We ran hybrid DFT (HSE06) on free-standing 2H-MoS₂ monolayer with As at the S site (remark: a lower bound, as the guest's own compounds aren't counted; not checked against measurements) and found that its formation energy when neutral (Mo-rich, with As from solid As) is 0.78 eV and its formation energy when neutral (S-rich, with As from solid As) is 2.24 eV.

When CN on S's site in free-standing monolayer 2H-WS2 is calculated with hybrid DFT (HSE06) (remark: not checked against measurements), the formation energy when neutral (from graphite, N2 gas and α-S) is 4.07 eV.

When the O adatom on freestanding 1L-WSe₂ (2H, biaxial strain ε = +2%) is calculated with rev-vdW-DF2 (remark: the same atoms are lower as another defect; not checked against measurements), the formation energy when neutral (from O2 gas) is 0.32 eV.

We ran rev-vdW-DF2 on free-standing 2H-MoSe₂ monolayer with Fe at the Mo site (remark: a lower bound, as the guest's own compounds aren't counted; not checked against measurements) and found that its formation energy when neutral (Mo-rich, with Fe from bcc Fe) is 2.42 eV and its formation energy when neutral (Se-rich, with Fe from bcc Fe) is 0.57 eV.